First-principles data

I5 Rb2 Tl3 in No. 12 / r2SCAN+rVV10 / number of 4p electrons per rubidium atom in filled states 6.0 / band center ε_4p − E_VBM of occupied Rb states -10.29 eV / number of 6s electrons per thallium atom in filled states 2.0 / band center ε_6s − E_VBM of occupied Tl states -4.10 eV / number of 6p electrons per thallium atom in filled states 0.9 / number of 5p electrons per iodine atom in filled states 5.4
C₁₃H₁₅ClO₇ in No. 1 / r2SCAN+rVV10 / number of 3p electrons per chlorine atom in filled states 5.2 / band center ε_3p − E_VBM of occupied Cl states -3.61 eV
Ir3 La2 Rh1 Si4 in No. 115 / DFT-r2SCAN / number of 5d electrons per lanthanum atom in filled states 2.2 / DOS-weighted average of E − E_F over occupied La 5d states -3.01 eV / number of 4f electrons per lanthanum atom in filled states 0.2 / DOS-weighted average of E − E_F over occupied La 4f states -2.14 eV / number of 4d electrons per rhodium atom in filled states 8.3 / DOS-weighted average of E − E_F over occupied Rh 4d states -3.14 eV
sodium aluminum tungstate in No. 15 / DFT-r2SCAN / number of 3p electrons per aluminum atom in filled states 0.6 / band center ε_3p − E_VBM of occupied Al states -4.38 eV / number of 5d electrons per tungsten atom in filled states 3.2 / band center ε_5d − E_VBM of occupied W states -3.56 eV / number of 2p electrons per oxygen atom in filled states 4.9 / band center ε_2p − E_VBM of occupied O states -2.06 eV
Li4 Ni1 O6 Pb1 in No. 5 / r2SCAN+U / number of 6s electrons per lead atom in filled states 0.9 / band center ε_6s − E_VBM of occupied Pb states -6.78 eV / number of 6p electrons per lead atom in filled states 0.9 / band center ε_6p − E_VBM of occupied Pb states -3.40 eV / number of 3d electrons per nickel atom in filled states 8.0 / band center ε_3d − E_VBM of occupied Ni states -3.40 eV
Ca4 N2 Pb1 Tl1 in No. 38 / DFT-r2SCAN / number of 6s electrons per thallium atom in filled states 1.6 / DOS-weighted average of E − E_F over occupied Tl 6s states -6.36 eV / number of 6p electrons per thallium atom in filled states 2.2 / DOS-weighted average of E − E_F over occupied Tl 6p states -1.95 eV / number of 6s electrons per lead atom in filled states 1.7 / DOS-weighted average of E − E_F over occupied Pb 6s states -8.47 eV
Hf1 Ru3 Ta2 in No. 65 / DFT-r2SCAN / number of 5d electrons per hafnium atom in filled states 2.9 / DOS-weighted average of E − E_F over occupied Hf 5d states -3.61 eV / number of 5d electrons per tantalum atom in filled states 3.7 / DOS-weighted average of E − E_F over occupied Ta 5d states -3.68 eV / number of 4d electrons per ruthenium atom in filled states 7.3 / DOS-weighted average of E − E_F over occupied Ru 4d states -3.57 eV
Bi2 In1 Rb3 S6 in No. 12 / r2SCAN+rVV10 / number of 4p electrons per rubidium atom in filled states 6.0 / band center ε_4p − E_VBM of occupied Rb states -10.58 eV / number of 6s electrons per bismuth atom in filled states 2.0 / band center ε_6s − E_VBM of occupied Bi states -9.47 eV / number of 6p electrons per bismuth atom in filled states 2.1 / number of 5s electrons per indium atom in filled states 0.9
Cu2 In2 Ir1 Pt1 Ti2 in No. 115 / DFT-r2SCAN / number of 3d electrons per copper atom in filled states 9.7 / DOS-weighted average of E − E_F over occupied Cu 3d states -3.20 eV / number of 5s electrons per indium atom in filled states 1.2 / DOS-weighted average of E − E_F over occupied In 5s states -6.89 eV / number of 5p electrons per indium atom in filled states 2.7 / DOS-weighted average of E − E_F over occupied In 5p states -3.61 eV
Eu1 Na5 P4 Ta1 in No. 9 / DFT-r2SCAN / number of 5d electrons per europium atom in filled states 1.6 / number of 4f electrons per europium atom in filled states 6.9 / band center ε_4f − E_VBM of occupied Eu states -0.11 eV / number of 5d electrons per tantalum atom in filled states 3.9 / number of 3p electrons per phosphorus atom in filled states 4.2 / band center ε_3p − E_VBM of occupied P states -2.56 eV
C2 Hf4 In1 Tl1 in No. 187 / DFT-r2SCAN / number of 5d electrons per hafnium atom in filled states 2.9 / number of 6s electrons per thallium atom in filled states 1.3 / DOS-weighted average of E − E_F over occupied Tl 6s states -6.63 eV / number of 6p electrons per thallium atom in filled states 2.2 / DOS-weighted average of E − E_F over occupied Tl 6p states -2.61 eV / number of 5s electrons per indium atom in filled states 1.1
Ag4 Ca3 La2 in No. 164 / DFT-r2SCAN / number of 5d electrons per lanthanum atom in filled states 2.7 / DOS-weighted average of E − E_F over occupied La 5d states -1.35 eV / number of 4f electrons per lanthanum atom in filled states 0.1 / DOS-weighted average of E − E_F over occupied La 4f states -1.72 eV / number of 4d electrons per silver atom in filled states 9.8 / DOS-weighted average of E − E_F over occupied Ag 4d states -4.96 eV
Sc3Zr3In2 in Pmmm / DFT-r2SCAN / number of 3d electrons per scandium atom in filled states 1.8 / DOS-weighted average of E − E_F over occupied Sc 3d states -1.29 eV / number of 4d electrons per zirconium atom in filled states 3.2 / DOS-weighted average of E − E_F over occupied Zr 4d states -1.34 eV / number of 5s electrons per indium atom in filled states 1.2 / DOS-weighted average of E − E_F over occupied In 5s states -6.14 eV
Pd8 Si2 Sn1 in No. 12 / DFT-r2SCAN / number of 3p electrons per silicon atom in filled states 2.6 / DOS-weighted average of E − E_F over occupied Si 3p states -4.69 eV
Ac3 S7 U1 in No. 63 / r2SCAN+rVV10 / number of 6d electrons per actinium atom in filled states 1.7 / number of 5f electrons per actinium atom in filled states 0.5 / band center ε_5f − E_VBM of occupied Ac states -2.44 eV / number of 6d electrons per uranium atom in filled states 2.6 / number of 5f electrons per uranium atom in filled states 2.8 / band center ε_5f − E_VBM of occupied U states -0.90 eV
Th3Sb4 in I-43d / r2SCAN+rVV10 / number of 6d electrons per thorium atom in filled states 2.7 / number of 5f electrons per thorium atom in filled states 0.5 / band center ε_5f − E_VBM of occupied Th states -1.31 eV / number of 5s electrons per antimony atom in filled states 1.5 / band center ε_5s − E_VBM of occupied Sb states -9.00 eV / number of 5p electrons per antimony atom in filled states 3.5
Ga3 Pd1 Sr2 Zn4 in No. 115 / DFT-r2SCAN / number of 4d electrons per palladium atom in filled states 9.5 / DOS-weighted average of E − E_F over occupied Pd 4d states -2.91 eV / number of 3d electrons per zinc atom in filled states 10 / DOS-weighted average of E − E_F over occupied Zn 3d states -7.40 eV / number of 4s electrons per gallium atom in filled states 1.6 / DOS-weighted average of E − E_F over occupied Ga 4s states -6.26 eV
Au2 La3 Rh1 in No. 12 / DFT-r2SCAN / number of 5d electrons per lanthanum atom in filled states 2.1 / DOS-weighted average of E − E_F over occupied La 5d states -2.37 eV / number of 4f electrons per lanthanum atom in filled states 0.2 / DOS-weighted average of E − E_F over occupied La 4f states -2.25 eV / number of 4d electrons per rhodium atom in filled states 8.4 / DOS-weighted average of E − E_F over occupied Rh 4d states -2.63 eV
RhPtZn6 in Pmm2 / DFT-r2SCAN / number of 4d electrons per rhodium atom in filled states 8.9 / DOS-weighted average of E − E_F over occupied Rh 4d states -2.46 eV / number of 5d electrons per platinum atom in filled states 9.4 / DOS-weighted average of E − E_F over occupied Pt 5d states -3.76 eV / number of 3d electrons per zinc atom in filled states 10 / DOS-weighted average of E − E_F over occupied Zn 3d states -7.69 eV
Co1 Pt1 S4 in No. 10 / r2SCAN+rVV10 / number of 3d electrons per cobalt atom in filled states 7.6 / DOS-weighted average of E − E_F over occupied Co 3d states -1.80 eV / number of 5d electrons per platinum atom in filled states 8.2 / DOS-weighted average of E − E_F over occupied Pt 5d states -4.22 eV / number of 3p electrons per sulfur atom in filled states 4.4 / DOS-weighted average of E − E_F over occupied S 3p states -3.67 eV
AcPdTeO6 in P-31c / DFT-r2SCAN / number of 4d electrons per palladium atom in filled states 8.2 / band center ε_4d − E_VBM of occupied Pd states -3.44 eV / number of 6d electrons per actinium atom in filled states 0.9 / band center ε_6d − E_VBM of occupied Ac states -4.40 eV / number of 5f electrons per actinium atom in filled states 0.4 / band center ε_5f − E_VBM of occupied Ac states -3.73 eV
La8RhCu2 in C2/m / DFT-r2SCAN / number of 3d electrons per copper atom in filled states 9.6 / DOS-weighted average of E − E_F over occupied Cu 3d states -3.18 eV
MnInZrS3 in Cmcm / DFT-r2SCAN / number of 3p electrons per sulfur atom in filled states 4.7 / DOS-weighted average of E − E_F over occupied S 3p states -4.35 eV
Ni4PdSe8 in C2/m / DFT-r2SCAN / number of 3d electrons per nickel atom in filled states 8.6 / DOS-weighted average of E − E_F over occupied Ni 3d states -2.71 eV / number of 4d electrons per palladium atom in filled states 9.0 / DOS-weighted average of E − E_F over occupied Pd 4d states -3.39 eV / number of 4p electrons per selenium atom in filled states 4.4 / DOS-weighted average of E − E_F over occupied Se 4p states -3.83 eV
H1 Na2 O5 P1 Zn1 in No. 14 / DFT-r2SCAN / number of 3d electrons per zinc atom in filled states 9.9 / band center ε_3d − E_VBM of occupied Zn states -3.91 eV / number of 1s electrons per hydrogen atom in filled states 0.3 / band center ε_1s − E_VBM of occupied H states -5.89 eV / number of 3p electrons per phosphorus atom in filled states 1.1 / band center ε_3p − E_VBM of occupied P states -4.51 eV
Ca2 Ni3 Zn2 in No. 12 / DFT-r2SCAN / number of 3d electrons per nickel atom in filled states 9.1 / DOS-weighted average of E − E_F over occupied Ni 3d states -1.60 eV / number of 3d electrons per zinc atom in filled states 10 / DOS-weighted average of E − E_F over occupied Zn 3d states -7.35 eV
Ga4 Ir4 Sr3 in No. 217 / DFT-r2SCAN / number of 5d electrons per iridium atom in filled states 8.2 / DOS-weighted average of E − E_F over occupied Ir 5d states -2.57 eV / number of 4s electrons per gallium atom in filled states 1.4 / DOS-weighted average of E − E_F over occupied Ga 4s states -6.60 eV / number of 4p electrons per gallium atom in filled states 2.4 / DOS-weighted average of E − E_F over occupied Ga 4p states -2.67 eV
Al1 Cl6 Fr2 Rb1 in No. 225 / r2SCAN+rVV10 / number of 4p electrons per rubidium atom in filled states 6.0 / band center ε_4p − E_VBM of occupied Rb states -8.63 eV / number of 3p electrons per aluminum atom in filled states 1.6 / number of 3p electrons per chlorine atom in filled states 5.6 / band center ε_3p − E_VBM of occupied Cl states -1.19 eV
Co4 Ni1 Sc5 in No. 123 / DFT-r2SCAN / number of 3d electrons per scandium atom in filled states 2.0 / DOS-weighted average of E − E_F over occupied Sc 3d states -1.76 eV / number of 3d electrons per cobalt atom in filled states 7.9 / DOS-weighted average of E − E_F over occupied Co 3d states -1.64 eV / number of 3d electrons per nickel atom in filled states 8.9 / DOS-weighted average of E − E_F over occupied Ni 3d states -2.01 eV
Br1 C1 Gd1 in No. 12 / r2SCAN+rVV10 / number of 5d electrons per gadolinium atom in filled states 1.9 / number of 4f electrons per gadolinium atom in filled states 7.1 / DOS-weighted average of E − E_F over occupied Gd 4f states -5.44 eV / number of 2p electrons per carbon atom in filled states 3.1 / number of 4p electrons per bromine atom in filled states 5.3 / DOS-weighted average of E − E_F over occupied Br 4p states -4.35 eV
Co1 Mn1 Ru1 Zn1 in No. 216 / DFT-r2SCAN / number of 3d electrons per zinc atom in filled states 9.9 / DOS-weighted average of E − E_F over occupied Zn 3d states -7.03 eV
F8 Hg2 Sn1 in No. 12 / DFT-r2SCAN / number of 5d electrons per mercury atom in filled states 9.9 / band center ε_5d − E_VBM of occupied Hg states -3.46 eV / number of 5s electrons per tin atom in filled states 0.5 / band center ε_5s − E_VBM of occupied Sn states -6.74 eV / number of 5p electrons per tin atom in filled states 0.6 / band center ε_5p − E_VBM of occupied Sn states -4.10 eV